DFT results

transition-state theory on HSE06-D3(BJ)//r2SCAN+rVV10 gives the reaction Ru(EtCp)* + H2 → RuH(EtCp)* + H* (with that H on an atom that held the fragment) on methylated amorphous SiO2 (a model of SiOCH), with 2.8 Si-CH3 and 1.4 OH per nm², carrying the product of O-H* + Ru(EtCp)(dmpd) → O-Ru(EtCp)* + Hdmpd (1.45 nm² cell, gas at 10 Pa) (remark: not checked against measurements; one patch of a glass that a learned potential made; the precursor's own reaction is doubtful; the product can fall back, so it assumes a further step that takes 1 s; the slab may have a lower form) a log10 of the net rate per site in s⁻¹, ignoring competing reactions (150 °C) of -14.9, a log10 of the net rate per site in s⁻¹, ignoring competing reactions (250 °C) of -14.0, a log10 of the net rate per site in s⁻¹, ignoring competing reactions (350 °C) of -13.4 and a log10 of the net rate per site in s⁻¹, ignoring competing reactions (450 °C) of -13.0.

r2SCAN+rVV10 gives a free-standing (001) film of 6 cation layers cut from polar orthorhombic (Pca21) HfO2 (polar axis c, with 3 H2O taken up on each face and 1 × (H⁺ taken off on the positive face and H⁺ added on the negative face) per 26 Å² cell) (remark: not checked against measurements) a change from the bulk in the spacing between cation layers 1 and 2 (counted from the polarization's positive face) of -0.2 %, a change from the bulk in the spacing between cation layers 2 and 3 (counted from the polarization's positive face) of -0.5 %, a change from the bulk in the spacing between cation layers 3 and 4 (counted from the polarization's positive face) of -0.2 %, a change from the bulk in the spacing between cation layers 4 and 5 (counted from the polarization's positive face) of 0.0 % and a change from the bulk in the spacing between cation layers 5 and 6 (counted from the polarization's positive face) of -0.8 %.

DFT-PBEsol gives randomly placed interstitial O atoms in Ni2Al3 (P-3m1) (12.0 per 100 lattice sites, begun on the site that a DFT search chose) (remark: the interstitials may not be on their most stable site; many interstitials left their starting site; not fully relaxed) a shortest distance from O to the nearest O of 2.45 Å, a shortest distance from O to the nearest Ni of 1.92 Å, a shortest distance from O to the nearest Al of 1.74 Å, a shortest distance from Ni to the nearest Ni of 2.37 Å, a shortest distance from Ni to the nearest Al of 2.23 Å and a shortest distance from Al to the nearest Al of 2.57 Å.

rev-vdW-DF2 predicts that the bond scission of adsorbed SiF2 that gives SiF* and F* on tungsten (110) (remark: this method missed its lab check) has an activation barrier from the adsorbed reactant of 0.18 eV and an energy of the transition state relative to the gas-phase reactant of -2.31 eV.